Computed values

| compound | functional | remark | diffuson thermal conductivity (Allen-Feldman) at room temperature [W/(m K)] | thermal diffusivity (300 K) [mm²/s] |
|---|---|---|---|---|
| Ge–Sb–Te glass (11 at.% Ge, 10 at.% Sb and 79 at.% Te) | r²SCAN+rVV10 | a learned potential made the glass; this method failed its lab check; its conductivities tend to be low | 0.138 | 0.121 |
| As–Sb–Te glass (22 at.% As, 38 at.% Sb and 40 at.% Te) | r²SCAN+rVV10 | a learned potential made the glass; this method failed its lab check; its conductivities tend to be low | 0.158 | 0.128 |
| ZnZrInOx glass (Zn:Zr:In = 42:30:28) | r²SCAN+rVV10 | a learned potential made the glass; this method failed its lab check; its conductivities tend to be low | 0.861 | 0.334 |
| amorphous As34In9Se57 | r²SCAN+rVV10 | a learned potential made the glass; this method failed its lab check; its conductivities tend to be low | 0.156 | 0.113 |
| ZrTiTaOx glass (Zr:Ti:Ta = 65:22:13) | r²SCAN+rVV10 | a learned potential made the glass; this method failed its lab check; its conductivities tend to be low | 1.02 | 0.403 |
| amorphous Ta72W28 oxide | r²SCAN+rVV10 | a learned potential made the glass; this method failed its lab check; its conductivities tend to be low | 0.571 | 0.285 |
| Hf-Al-O-N glass (cation ratio Hf:Al = 90:10, N/(N+O) = 0.45) | r²SCAN+rVV10 | a learned potential made the glass; this method failed its lab check; its conductivities tend to be low | 0.788 | 0.324 |
| Ge–Se–S glass (9 at.% Ge, 81 at.% Se and 10 at.% S) | r²SCAN+rVV10 | a learned potential made the glass; this method failed its lab check; its conductivities tend to be low | 0.128 | 0.100 |
| amorphous Sn67Ge18Zn9Al6 oxide | r²SCAN+rVV10 | a learned potential made the glass; this method failed its lab check; its conductivities tend to be low | 0.789 | 0.318 |
| (In0.74Ga0.26)2O3 glass | r²SCAN+rVV10 | a learned potential made the glass; this method failed its lab check; its conductivities tend to be low | 0.794 | 0.320 |
| aluminum hafnium oxide glass (Hf/(Al+Hf) = 0.07) | r²SCAN+rVV10 | a learned potential made the glass; this method failed its lab check; its conductivities tend to be low | 1.36 | 0.546 |
| amorphous As13Te63Se24 | r²SCAN+rVV10 | a learned potential made the glass; this method failed its lab check; its conductivities tend to be low | 0.136 | 0.115 |